First-principles data

[r2SCAN] LiAcTl2 (Fm-3m): volume = 29.4 Å³ per atom
[r2SCAN+U] Cs3V2Br7 (Cmmm): volume = 35.6 Å³ per atom
[GW (G₀W₀@r2SCAN)] CsBH4S4 (Cc), start: r²SCAN: calculated band gap = 6.49 eV
[HSE06] Na2SeO4 (Fd-3m): calculated least direct gap = 5.32 eV
[r2SCAN+D4] ZrSiO4 (R-3m): formation energy = -3.19 eV per atom; vs observed: ZrSiO4 (phase not stated): formation enthalpy -2033.4 kJ/mol (298 K)
[r2SCAN+U] Y5Fe2O12 (C2/m): largest atomic moment = 3.08 μB, magnetisation = 0.34 T, size of the spin polarisation at Fermi level = 100 %, lead of parallel spins over the best other order = 11 meV per magnetic atom
[r2SCAN] NaBiMgIrO6 (R3): density = 7.57 g/cm³, cohesive energy = 4.45 eV/atom
[r2SCAN] ThZr2S4 (P2/m): volume = 22.1 Å³ per atom